## bare W(110), surface W atom (bonded to 10 W, and to Cl and Si of the adsorbate; 0.1 Å above the adsorbate-free surface's top heavy atom; one of 5 alike) beside reacted Si2Cl6 (split into ClSi (on W), Cl2Si (on W) and 3 × Cl (on W)), coverage 0.88 per nm²
r2SCAN on r2SCAN+rVV10 geometries results
remark: other products may be lower
net Bader charge of the tungsten atom in the ground state: 0.27 e
W Bader charge (core-hole state, incl. hole charge): -0.33 e
CLS_max − CLS_min for W 4f7/2 over like atoms (initial state): 0.32 eV